Calculated properties

Hf1 Sc1 Zr6 [#38], neutral Sc-on-Zr antisite defect (site 2 of 4), 32 atoms per supercell by HSE => DOS within ~0.4 eV of E_F 0.596 states/eV per atom
RuCuZn2 [P4/mmm], neutral Cu vacancy, 32-atom cell by GGA-PBEsol => DOS within ~0.4 eV of E_F 0.429 states/eV per atom
Ge2 La5 Sn1 [#69], neutral Sn vacancy, 32 atoms per supercell by GGA-PBEsol => DOS within ~0.4 eV of E_F 1.161 states/eV per atom
In1 Pd14 Sb1 [#123], neutral In-on-Pd antisite defect (site 2 of 5), 32 atoms per supercell by r²SCAN => DOS within ~0.4 eV of E_F 0.851 states/eV per atom
WMnFe4 [F-43m] by GGA-PBEsol => DOS within ~0.4 eV of E_F 1.188 states/eV per atom, spin polarization P close to the Fermi level -16.68 %, maximum atom-resolved spin moment 2.929 Bohr magnetons
Sr2Ni2Pd4Sn [C2] by GGA-PBEsol => DOS within ~0.4 eV of E_F 0.643 states/eV per atom, Hill-averaged shear modulus G_H 30.79 GPa, Young's modulus (Voigt–Reuss–Hill average) 83.87 GPa, maximum zone-centre vibrational frequency of the computational cell 228.9 cm-1, mixing energy relative to Sr2Pd6Sn and Sr2Ni6Sn in the C2/m structure 21.86 meV atom⁻¹, isotropic Poisson ratio (VRH) 0.362
Co1 Ru1 Ta1 Ti1 [#47], Mn replacing Co, 1 out of 8 by HSE => DOS within ~0.4 eV of E_F 0.287 states/eV per atom, spin polarization P close to the Fermi level 40.32 %, net spin magnetic moment per cell 12.83 Bohr magnetons, maximum atom-resolved spin moment 1.853 Bohr magnetons
In1 Ir1 O6 Sr2 [#12] by GGA-PBEsol => DOS within ~0.4 eV of E_F 0.445 states/eV per atom, spin polarization P close to the Fermi level -45.64 %, maximum atom-resolved spin moment 0.900 Bohr magnetons
Ca2La2Ir [P2/m] by GGA-PBEsol => DOS within ~0.4 eV of E_F 0.940 states/eV per atom
V4Cr3Ru [Pmmm] by GGA-PBEsol => DOS within ~0.4 eV of E_F 0.682 states/eV per atom, Hill-averaged shear modulus G_H 104.1 GPa, Young's modulus (Voigt–Reuss–Hill average) 274.4 GPa, isotropic Poisson ratio (VRH) 0.319, longitudinal wave velocity of the polycrystalline aggregate 7.069 km/s, speed of sound (shear waves, polycrystal) 3.648 km/s
Ge2 La2 O1 Y2 [#139] by HSE12 (remark: doubtful: the average over energy may be far from the value at the Fermi level itself, and can even change the other way) => DOS within ~0.4 eV of E_F 0.593 states/eV per atom
Ir3Zn2 [R-3m], Hg substituting for Zn, 1 in 14 by GGA-PBEsol => DOS within ~0.4 eV of E_F 0.711 states/eV per atom